ZnInGaO4 (R3m), Sr_Ga / DD-RSH-CAM (remark: a lower state may be missing; this method missed its lab check on levels) / emission width at 300 K (electron capture at charge 0): 0.66 eV
amorphous mixed oxide of indium, gallium and zinc in the atomic proportions 1:3:2, O atom (bonded to 4 Zn; 3.75 Å from the defect) at interstitial H (charge -1; as a hydroxyl; nearest metals Ga at 2.4 Å, Zn at 2.5 Å, Zn at 2.5 Å, Zn at 2.7 Å and Ga at 2.7 Å) / LAK on r2SCAN geometries (remark: such values missed their lab check; a learned potential made the glass; metals trap two of the electrons, and in HSE06 such forms are almost never as stable as charge +1; includes a lasting rearrangement of the glass) / quadrupole coupling C_Q of ¹⁷O: 2.23 MHz
interstitial Al atom in amorphous hydrogenated silicon carbonitride, a-SiCN:H, containing 21 at.% H, mean over cells' lowest sites / DD-PBE0 on r2SCAN geometries (remark: not checked against measurements; the glass is a bond-switching model; the guest binds to a flaw of the glass in some cells) / transition level above valence band (+3/+1): 0.86 eV
unsupported (101) slab of rutile TiO2 (space group P42/mnm) containing 5 cation layers, bare / r2SCAN+rVV10 (remark: not checked against measurements) / surface stress along the cell's 4.58 Å edge (positive if tensile): 0.41 N/m / surface stress perpendicular to the cell's 4.58 Å edge (positive if tensile): 0.29 N/m / magnitude of the shear surface stress along the cell's 4.58 Å edge: 0.06 N/m
H-Si(111) surface with each top Si atom singly terminated, etch step (*Si)3Si• + CF3I(g) → (*Si)3SiI + CF3(g) (the dangling bond taking I from CF3I), 1.15 nm² cell / rev-vdW-DF2//r2SCAN+rVV10 (remark: r2SCAN+rVV10 missed its lab check on barriers; a barrierless path may exist; semilocal DFT tends to lower or remove radicals' barriers) / activation barrier (from the adsorbed state): 0.20 eV / transition-state energy (relative to the separated reactants): -0.14 eV / reverse barrier (from the adsorbed products): 0.64 eV / overall barrier (largest rise from any state to a later one, desorption included): 0.20 eV
vacancy on an inner site of N in free-standing monolayer WSi2N4 / rev-vdW-DF2 / most stable charge with Fermi level in mid gap: 0.00 e
pristine (-111) facet of m-ZrO2, recoil ejection of O from the surface, kick along the outward normal to the O atom, which has 3 O-Zr bonds to the surface and lies 0.45 Å below the highest atom, 1.33 nm² cell at 0 K / DFT-r2SCAN / mean length of its O-Zr bonds to the surface (before the kick): 2.16 Å / Bader charge of the kicked O (before the kick): -1.32 e / mean Bader charge of the Zr bonded to it (before the kick): 2.63 e
gas-phase silylation reaction Ta(CH3)3Cl2 + SiH4 → Ta(SiH3)(CH3)3Cl + HCl / PBE0-D3(BJ)//ωB97X-D3(BJ) (remark: not checked against measurements) / activation enthalpy at 298 K (from separated reactants, singlet path): 169.8 kJ/mol